Computed values

When ScTe in P63/mmc is calculated with PBEsol, the density of states within about 0.2 eV of the Fermi level is 0.549 states/eV per atom. When YNiMnZn in R3m is calculated with LDA, the density of states within about 0.2 eV of the Fermi level is 0.720 states/eV per atom, the mean Fermi velocity is 2.784 10⁵ m/s, the spin polarisation near the Fermi level is -24.82 % and the largest spin moment on one atom is 3.016 μB.